Simulation summary

[MS0] Sr2Lu2AgAuS6 (Amm2): conduction-band effective mass = 0.73 m_e
[PET-MAD-S 1.6 (machine-learned potential)] BaSbAs (Amm2): lowest zone-center optical phonon frequency (negative if imaginary) = 48.31 cm^-1
[SevenNet-l3i5 (machine-learned potential)] Nb3Ru4Cu (I4/mmm), -3.6% biaxial strain in the (001) plane, other dimensions held: lowest zone-center optical phonon frequency (negative if imaginary) = 74.66 cm^-1
[DFT-r2SCAN] Ga2PAs (P21/m): volume = 22 Å3/atom
[LDA (VWN)+SOC] YWB4 (P6/mmm): near-Fermi-level density of states (DOS, window half-width ≈ 0.2 eV) = 0.284 states/eV per atom
[DFT-HSE06] Hg4SSeTe2 (R-3m), at 1.5 GPa: calculated band gap = 0.0 eV
[PET-MAD-S 1.6 (machine-learned potential)] CsLiCdS2 (P3m1): K0 = 35 GPa
[TPSS] Mg5ZnO6 (Amm2) (remark: doubtful: it includes the strain energy of another functional's geometry): formation energy = -2.5 eV per atom